First-principles data

HfNiCu2 (space group Pmmn, No. 59); DFT-r2SCAN; RMS Fermi velocity v_F,rms: 4.11 10⁵ m/s; Drude plasma frequency for E ∥ a: 5.05 eV; b-axis plasma energy ħω_p: 3.53 eV; plasma frequency along the c axis: 3.43 eV